crystal  system  theory  remark  F_restore on the departing fragment, t = 9.86 fs [eV/Å]  F_restore on the departing fragment, t = 23.16 fs [eV/Å]  F_restore on the departing fragment, t = 38.45 fs [eV/Å]  F_restore on the departing fragment, t = 65.38 fs [eV/Å]  F_restore on the departing fragment, t = 101.28 fs [eV/Å]  F_restore on the departing fragment, t = 128.28 fs [eV/Å]
fluorinated α-Al2O3(0001), with 15.3 bridging F per nm², then modified (O replaced by 2 F: 2.9 per nm²)  recoil ejection of AlF from the surface, kick along the outward normal to the group AlF as a whole, which has 5 Al-F bonds to the surface and whose Al lies 1.35 Å below the highest atom, 1.37 nm² cell at 0 K, one trajectory after a recoil of 6.767 eV, the departing fragment being the kicked atoms with any ligands that hung on them, less any that have broken away  r²SCAN molecular dynamics  may be off, as the trajectory didn't conserve energy well  3.65  4.78  3.26  1.74  -1.92  1.97